First-principles data

Task: estimate the r2SCAN result for ScNiB3 (R-3m).
Answer: formation energy per atom -0.56 eV/atom

Task: estimate the r2SCAN result for KCa₂La₂Fe₂TiSbO₁₂ (P1̄) (remark: the magnetic order is undecided).
Answer: net magnetic moment μ 0.24 μ_B/atom

Task: estimate the HSE06 result for NaCdBr₃ (R3̄).
Answer: net magnetic moment μ 0.00 μ_B/atom

Q: What does r2SCAN give for ZrWMn (Imma)?
A: The modulus of rigidity (G) is 79 GPa and the modulus of elasticity is 206 GPa.

Q: What does r2SCAN give for TiTaC (F-43m)?
A: The net magnetic moment μ is 0.00 μ_B/atom.

Task: estimate the r2SCAN+U+rVV10 result for CuCrO4 (Cmcm).
Answer: atomic volume 11.6 Å³ per atom

Q: What does r2SCAN give for Ti4C3Sb2 (P-3m1)?
A: The net magnetic moment μ is 0.00 μ_B/atom.

Task: estimate the r2SCAN result for La₂FeO₄ (I4/mmm).
Answer: modulus of rigidity (G) 61 GPa and modulus of elasticity 159 GPa

Task: estimate the r2SCANh result for PbLa7GaAl7O24 (P1).
Answer: computed band gap 1.74 eV

Q: What does LDA give for InAlO₃ (Pnma)?
A: The B0 is 224 GPa.

Q: What does r2SCAN give for Hf₅TiC₄ (C2/m)?
A: The formation energy per atom is -0.82 eV/atom.

Q: What does r2SCAN give for Zn₃BeS₄ (R3m)?
A: The atomic volume is 18.3 Å³ per atom.

Q: What does r2SCAN give for Ru3B (P6322)?
A: The formation energy per atom is 0.17 eV/atom.

Task: estimate the r2SCAN result for NdFe₂Si₂ (I4/mmm).
Answer: modulus of rigidity (G) 70 GPa and modulus of elasticity 176 GPa

Task: estimate the r2SCAN result for Ga₆Al₁₀B (R3m).
Answer: ρ_calc 4.30 g/cm3, energy relative to competing phases 127 meV atom⁻¹, cohesive energy of the solid 3.36 eV/atom and density of states at the Fermi energy 0.33 per eV per atom

Task: estimate the r2SCAN result for Ca₄Ir₂Si (P4/mmm).
Answer: ρ_calc 5.73 g/cm3, cohesive energy of the solid 4.18 eV/atom and density of states at the Fermi energy 0.29 per eV per atom

Q: What does r2SCAN give for kyanite (Al₂SiO₅)?
A: The ρ_calc is 3.67 g/cm3, the energy relative to competing phases is -6 meV atom⁻¹ and the cohesive energy of the solid is 6.46 eV/atom.
Measurements on it find a density of 3.68 g/cm³ (kyanite, 298 K).

Q: What does r2SCAN give for LiZr₂N₃ (Immm)?
A: The ρ_calc is 5.47 g/cm3, the energy relative to competing phases is -75 meV atom⁻¹ and the cohesive energy of the solid is 6.26 eV/atom.

Task: estimate the r2SCAN+rVV10 result for La3Au3Sb4 (I-43d) (elements: metals) (remark: another defect is cheaper).
Answer: lowest formation energy of an AB + BA antisite defect pair 3.84 eV

Q: What does r2SCAN give for the (001) surface of SrCaTiO4 (P4/nmm)?
A: The IP is 4.10 eV.

Q: What does r2SCAN give for Sc₂WRe₃(101̄0) surface (P6₃/mmc)?
A: The E_surf is 2.67 J m⁻².

Task: estimate the vdW-DF-cx result for TaSeCl (F4̄3m).
Answer: net magnetic moment μ 0.00 μ_B/atom

Q: What does PBEsol give for Hf₃TaWSi₃N(31̄2̄1) surface (P3̄1m)?
A: The E_surf is 2.60 J m⁻².

Task: estimate the HSE06 result for CuTe2O4I (Pca21).
Answer: computed band gap 2.39 eV